First-principles data

When Ru2IrO6 [P-3m1] is calculated with DFT-LDA, the density of states within about 0.2 eV of the Fermi level is 0.353 states/eV per atom. We ran HSE on Zr2NiGeSi [C2/m, No. 12] (+1.2% biaxial strain in the (001) plane) and found that its density of states within about 0.2 eV of the Fermi level is 0.404 states/eV per atom, its energy relative to the unstrained cell is 3.977 meV/atom and its mean in-plane stress, positive in tension is 3.239 GPa. We ran SCAN on WIr2Co [Ama2, No. 40] and found that its density of states within about 0.2 eV of the Fermi level is 0.448 states/eV per atom, its spin polarisation near the Fermi level is 3.07 % and its largest spin moment on one atom is 1.459 μB. We ran DFT-LDA on rock-salt HfN and found that its density of states within about 0.2 eV of the Fermi level is 0.302 states/eV per atom and its mean Fermi velocity is 11.01 10⁵ m/s. We ran OFR2 on LaRhPdSbAs [P4/nmm, No. 129] (-4.5% biaxial strain in the (001) plane) (remark: doubtful) and found that its density of states within about 0.2 eV of the Fermi level is 0.439 states/eV per atom. We ran GGA-PBEsol on PdPt4 [C2/m] (at 8 GPa) and found that its density of states within about 0.2 eV of the Fermi level is 1.761 states/eV per atom. We ran optB86b-vdW on Ge3Si6C [Imm2, No. 44] (on the lattice of Sn3Si6C) and found that its density of states within about 0.2 eV of the Fermi level is 0.057 states/eV per atom. We ran GGA-PBEsol on CoNiO3 [R-3, No. 148] and found that its density of states within about 0.2 eV of the Fermi level is 0.450 states/eV per atom, its spin polarisation near the Fermi level is 75.53 % and its largest spin moment on one atom is 0.746 μB.